With r2SCAN, we obtain for Heusler AlTiCo2 in Fm-3m a stiffness coefficient c11 of 307 GPa, a stiffness coefficient c12 of 106 GPa and a stiffness coefficient c44 of 139 GPa.
With r2SCAN, we obtain for Zr8C3P2N3 in P-3m1 a stiffness coefficient c11 of 378 GPa, a stiffness coefficient c12 of 113 GPa, a stiffness coefficient c13 of 131 GPa, a stiffness coefficient c33 of 397 GPa, a stiffness coefficient c44 of 162 GPa and a stiffness coefficient c14 of 1.4 GPa.
Calculations on Rb2ZnN12 in Pca2_1 with r2SCAN yield a stiffness coefficient c11 of 26.9 GPa, a stiffness coefficient c12 of 12.0 GPa, a stiffness coefficient c13 of 9.3 GPa, a stiffness coefficient c22 of 30.8 GPa, a stiffness coefficient c23 of 15.8 GPa and a stiffness coefficient c33 of 18.3 GPa.
Calculations on intermetallic Ba3SrNi in Cc with r²SCAN+rVV10 yield a stiffness coefficient c46 of 0.1 GPa.